Computed values

Cs₂PbSb₂ [Ibam, No. 72] by DFT-PBEsol -> calculated energy band gap 0.27 eV